DFT-r2SCAN run on CaCu2Al10 (Fmmm) finished: magnitude of the Cu quadrupole coupling constant = 10.5 MHz, highest-frequency Cu NQR line = 5.46 MHz
r2SCAN+rVV10 run on GaKRb2Sb2 (Ibam) finished: magnitude of the K quadrupole coupling constant = 3.60 MHz, highest-frequency K NQR line = 2.07 MHz, principal EFG component V_zz at the Ga site = 0.56 ×10²¹ V/m², η_Q(Ga) = 0.82, magnitude of the Ga quadrupole coupling constant = 2.33 MHz, highest-frequency Ga NQR line = 1.29 MHz